Computed values

r2SCAN+SOC predicts that C20H34N4O4S2 [P-1, No. 2] has a valence spin splitting of 0.00 meV, a valence spin splitting coefficient α of 0.00 eV Å, a conduction spin splitting of 0.00 meV and a conduction spin splitting coefficient α of 0.00 eV Å.
r2SCAN+SOC gives K3HPo [Pm-3m, No. 221] a valence spin splitting of 0.00 meV, a valence spin splitting coefficient α of 0.00 eV Å, a conduction spin splitting of 0.00 meV and a conduction spin splitting coefficient α of 0.00 eV Å.
r2SCAN+SOC gives Rb7O2I3 [Cmmm, No. 65] a valence spin splitting of 0.00 meV, a valence spin splitting coefficient α of 0.00 eV Å, a conduction spin splitting of 0.00 meV and a conduction spin splitting coefficient α of 0.00 eV Å.
r2SCAN+SOC predicts that KIn4Br5 [I4/m] has a valence spin splitting of 0.00 meV, a valence spin splitting coefficient α of 0.00 eV Å, a conduction spin splitting of 0.00 meV and a conduction spin splitting coefficient α of 0.00 eV Å.
r2SCAN+SOC gives C18H14BrN [P1, No. 1] a valence spin splitting of 1 meV and a conduction spin splitting of 1 meV.
r2SCAN+SOC predicts that VRbOCl4 [C2, No. 5] has a valence spin splitting of 1 meV and a conduction spin splitting of 0.00 meV.
r2SCAN+SOC gives Cu2CeBa2Se5 [C2/m, No. 12] a valence spin splitting of 0.00 meV, a valence spin splitting coefficient α of 0.00 eV Å, a conduction spin splitting of 0.00 meV and a conduction spin splitting coefficient α of 0.00 eV Å.
r2SCAN+SOC gives CsH3FPO4 [Pbca, No. 61] a valence spin splitting of 0.00 meV, a valence spin splitting coefficient α of 0.00 eV Å, a conduction spin splitting of 0.00 meV and a conduction spin splitting coefficient α of 0.00 eV Å.
r2SCAN+SOC predicts that AlGaNa2O4 [I-4, No. 82] has a valence spin splitting of 0.00 meV and a conduction spin splitting of 0.00 meV.
r2SCAN+SOC predicts that Ag2CePbBr8 [P-1, No. 2] has a valence spin splitting of 0.00 meV, a valence spin splitting coefficient α of 0.00 eV Å, a conduction spin splitting of 0.00 meV and a conduction spin splitting coefficient α of 0.00 eV Å.
r2SCAN+SOC gives C15H10ClNO2 [P-1, No. 2] a valence spin splitting of 0.00 meV, a valence spin splitting coefficient α of 0.00 eV Å, a conduction spin splitting of 0.00 meV and a conduction spin splitting coefficient α of 0.00 eV Å.
r2SCAN+SOC gives Cu4CaS3 [Cmcm, No. 63] a valence spin splitting of 0.00 meV, a valence spin splitting coefficient α of 0.00 eV Å, a conduction spin splitting of 0.00 meV and a conduction spin splitting coefficient α of 0.00 eV Å.